With r2SCAN+rVV10, we obtain for COS adsorbed on hydroxylated monoclinic ZrO2(-111), with 4.5 bridging OH per nm² (coverage 0.75 per nm², intact) (remark: a bond of the surface opens) a closest bonding distance of adsorbate S to surface Zr of 2.75 Å, a closest bonding distance of adsorbate O to surface Zr of 2.39 Å, a closest bonding distance of adsorbate C to surface O of 1.35 Å, a shortest H···S hydrogen-bond distance (surface O-H donor) of 2.52 Å, a largest Δd(S-C) on adsorption of 0.166 Å and a largest Δd(C-O) on adsorption of 0.079 Å.